| formula | space group | case | theory | remark | result |
|---|---|---|---|---|---|
| Hf1 Pt1 S2 Se2 | No. 8 | - | HSE12s | - | calculated minimum direct band gap 1.472 eV |
| C1 N3 Nb3 Ti1 | No. 156 | - | OFR2 | - | DOS within ~0.2 eV of EF 0.433 states/eV per atom |
| Hf2 Se4 Te2 Zr1 | No. 8 | same cell size and shape as Hf2TiSe4Te2 | rev-vdW-DF2 | - | DOS within ~0.2 eV of EF 0.223 states/eV per atom |
| Ce2 Cu1 Ru1 Si2 | No. 115 | - | r2SCAN meta-GGA | doubtful: the cell isn't fully relaxed | net magnetic moment μ 0.45 Bohr magnetons per atom |
| Bi1 K4 Na2 P1 | No. 187 | - | r2SCAN meta-GGA | - | second-order elastic constant C13 7.20 GPa; second-order elastic constant C33 30.98 GPa; second-order elastic constant C44 8.67 GPa; Poisson's ratio (Voigt–Reuss–Hill average) 0.242; longitudinal acoustic velocity (polycrystalline average) 3.379 km s⁻¹; shear sound speed (polycrystalline) 1.970 km s⁻¹ |
| C2H9N4O4Bi | No. 9 | - | r2SCAN+rVV10 | - | cell volume per atom 9.3 Å³/atom |
| Au2 Hg1 Sc3 | No. 123 | - | BEEF-vdW | - | cell volume per atom 20.8 Å³/atom |
| Co1 Ge1 Ti1 | No. 186 | - | DFT-LDA | - | formation enthalpy -0.67 eV per atom |
| Cl4 I2 K2 S1 | No. 139 | - | HSE06 hybrid DFT | - | calculated energy band gap 1.64 eV |
| Ge1 Hf1 Si1 Zr1 | No. 11 | - | PBEsol+SOC | - | DOS within ~0.2 eV of EF 0.295 states/eV per atom |
| Ta1 Te2 | No. 205 | - | r2SCAN+rVV10 | - | DOS within ~0.4 eV of EF 1.142 states/eV per atom; energy difference ΔE with respect to the octahedral 1T phase 390.1 meV atom⁻¹ |
| Co1 Fe2 Ni1 Pt1 | No. 99 | - | r2SCAN meta-GGA | - | net magnetic moment μ 1.75 Bohr magnetons per atom |
| As4SeO7 | P-1 | - | rev-vdW-DF2 | doubtful | electron effective mass 1.34 m_e |
| RhSn2 | I4/mcm | -1% biaxial strain in the (001) plane | r2SCAN meta-GGA | - | out-of-plane strain ε⊥ for the (001) orientation 0.858 % |
| Mo6 Ni2 Pt1 | No. 164 | - | EAM (force field) | - | lowest zone-center optical phonon frequency (negative if imaginary) 24.79 cm⁻¹ |
| Hf1 N1 Sc1 | No. 187 | under 7.5 GPa pressure | LAK | - | DOS within ~0.2 eV of EF 0.328 states/eV per atom |